| Crystal | Space group | Case | Method | Remark | Result |
|---|---|---|---|---|---|
| wurtzite CdSe | P63mc, No. 186 | B-on-Se substitution (BSe) | DFT-HSE06 | - | PL FWHM (300 K, hole capture, initial charge -1) 0.39 eV |
| zincblende AlP | - | Na-on-Al substitution (NaAl) | DFT-HSE06 | - | emission linewidth at 300 K for electron capture by the -1 charge state 0.32 eV |
| corundum (Al2O3) | - | Er-on-Al substitution (ErAl) | DFT-HSE06 | - | emission linewidth at 300 K for electron capture by the +1 charge state 0.88 eV |
| tetragonal perovskite TiBaO3 | - | Ta-on-Ti substitution (TaTi) | DD-RSH-CAM | the perfect host is probably unstable at 0 K; this method missed its lab check on levels | PL FWHM (300 K, hole capture, initial charge 0) 0.75 eV |